Simulation summary

When interstitial Zn in cubic BAs (space group F-43m) (charge +2) is calculated with PBEsol, the distance from Zn to B (the 4 nearest B) is 2.14 Å, the stretching force constant between Zn and B (the 4 nearest B) is 5.0 eV/Å², the distance from Zn to As (the 6 nearest As) is 2.51 Å and the stretching force constant between Zn and As (the 6 nearest As) is 5.0 eV/Å².